Within GGA-PBEsol, Ag substituting for Cu (site 4 of 5) in RuCo4Cu9 (P-6m2) (3.7% Ag) is found to have an a-axis length of 2.513 Å, a c-axis lattice parameter of 29.32 Å, an average of the 12 shortest interatomic distances from the doping site of 2.567 Å and a relative change in volume per atom of 1.280 %.

Within GGA-PBEsol, triclinic MgAuF5 (P-1) is found to have an a-axis length of 3.813 Å, a b-axis lattice constant of 5.049 Å and a c-axis lattice parameter of 5.429 Å.

Within GGA-PBEsol, a slab cut parallel to the (11-20) plane of BaAgSi (~11 Å thick, indexed on the ordered crystal's axes) is found to have an a-axis length of 7.577 Å, a b-axis lattice constant of 9.729 Å, an average nearest-neighbour interatomic distance of 2.765 Å and a thickness d from the bottommost to the topmost atom of 8.798 Å.

Within GGA-PBEsol, As on the Si site (As(Si)) in tetragonal CePtSi (I41md) (25% As doping) is found to have an a-axis length of 4.075 Å, a c-axis lattice parameter of 14.74 Å, an average of the 3 shortest interatomic distances from the doping site of 2.491 Å and a relative change in volume per atom of 0.890 %.